Computed values

## Ag1 Au2 Cu2 Pd2(001) surface in C2/m, 11.8 Å thin film
HSEsol results
WF: 4.78 eV